Computed values

At the r2SCAN + spin-orbit coupling level, holes in C10H6CaN4O4 in I41/amd (remark: The holes are so heavy that they may hop rather than move in bands, which the calculation assumes) shows a thermopower at 300 K for a doping level of 1e+18 cm⁻³ of 761 μV/K, a thermopower at 300 K for a doping level of 1e+19 cm⁻³ of 563 μV/K, a thermopower at 300 K for a doping level of 1e+20 cm⁻³ of 364 μV/K and a thermopower at 300 K for a doping level of 1e+21 cm⁻³ of 160 μV/K.
At the HSE06 + spin-orbit coupling level, electrons in Bi2WO6 in Aea2 shows a thermopower at 300 K for a doping level of 1e+18 cm⁻³ of -545 μV/K, a thermopower at 300 K for a doping level of 1e+19 cm⁻³ of -348 μV/K, a thermopower at 300 K for a doping level of 1e+20 cm⁻³ of -162 μV/K and a thermopower at 300 K for a doping level of 1e+21 cm⁻³ of -34 μV/K.